Q: What does PBEsol give for W3Mo2 in Fmmm, No. 69?
A: The density of states within about 0.2 eV of the Fermi level is 0.531 states/eV per atom.